DFT results

1. an As vacancy near the interface of Al2O3 on In0.5Ga0.5As(110), 9.1 Å into the In0.5Ga0.5As from interface 2, the lower (110) face of In0.5Ga0.5As against Al2O3, at a site bonded to 2 Ga + 2 In: HISS (remark: one site in one model; one charge is only metastable; the defect moves or rebonds away from this site; the same calculation in HSE06 missed its lab check) Et − Ev (-1/-3), In0.5Ga0.5As 1.24 eV, Et − Ev (-2/-3), In0.5Ga0.5As 1.17 eV